Computed values

| Crystal | Symmetry | System | Functional | Result |
|---|---|---|---|---|
| rhombohedral RbSrCaO₆I | R3, #146 | at 2.5 GPa | r2SCAN | cell volume per atom 15.6 A^3/atom |
| monoclinic Pd₂InF₈ | C2/m, #12 | - | r2SCAN | E_form -1.86 eV atom⁻¹ |
| tetragonal CdHgZn₂Te₄ | I-4, #82 | - | evGW0@PBEsol | computed lowest direct bandgap 1.232 eV |
| monoclinic Ag₄Cd₂Si₂Se₇S | Pm, #6 | - | HSE06 | largest normal-mode wavenumber at the simulation cell's Brillouin-zone center 486.2 cm-1; ΔE_mix vs. Pmn21 Ag₂CdSiS₄ and Pmn21 Ag₂CdSiSe₄ -0.908 meV/atom |
| trigonal TlInRuH₆ | P312, #149 | - | optB88-vdW | computed lowest direct bandgap 1.286 eV |
| monoclinic InPS | P2₁/m, #11 | - | PBEsol | cell volume per atom 20.0 A^3/atom |
| AgLi2LaP2 | P-3m1 | - | r2SCAN | cell volume per atom 18.2 A^3/atom |
| trigonal KMgBiBr₆ | P312, #149 | - | LDA | bulk elastic modulus 19 GPa |